Simulation summary

Calculations on Co<sub>3</sub>FeSc<sub>2</sub> (space group R-3m, rhombohedral) with DFT (r2SCAN) (remark: doubtful) yield a G<sub>H</sub> of 42.12 GPa, an E<sub>VRH</sub> of 114.7 GPa, an elastic modulus C<sub>11</sub> of 212.9 GPa, an elastic modulus C<sub>12</sub> of 109.3 GPa, an elastic modulus C<sub>13</sub> of 90.78 GPa and an elastic modulus C<sub>33</sub> of 231.8 GPa. Calculations on AlPt<sub>3</sub> (space group Pm-3m, cubic) ((111) biaxial strain, ε = +1%) with DFT (r2SCAN) yield a mean atomic volume of 14.9 Å^3/atom.